Computed values

CdAl$_5$Co$_6$Si$_3$ in P31m, #157 (middle dopant pair) was studied in PBEsol (remark: doubtful), where its interaction energy of the pair (negative for attraction) equals -0.181 eV.
Within rVV10, an atomically thin sheet of Ga$_2$Fe$_2$S$_5$ in P$\bar{3}$m1, #164 (2L) (remark: not the ground state) is found to have a density of states within about 0.2 eV of the Fermi level of 0.840 states/eV per atom, a spin polarisation near the Fermi level of -63.11 % and a largest spin moment on one atom of 3.209 μB.
Within BEEF-vdW, Hg substituting for In in La3Rh2In3 in P31m (1 in 9) is found to have a density of states within about 0.4 eV of the Fermi level of 0.753 states/eV per atom.
The neutral point defect Mo$_\text{Re}$ (next to 6 S) in ReMoS$_3$Se in Cm, #8 (24-site supercell) was studied in OFR2 (remark: doubtful: the average over energy may be far from the value at the Fermi level itself, and can even change the other way), where its density of states within about 0.4 eV of the Fermi level equals 0.438 states/eV per atom.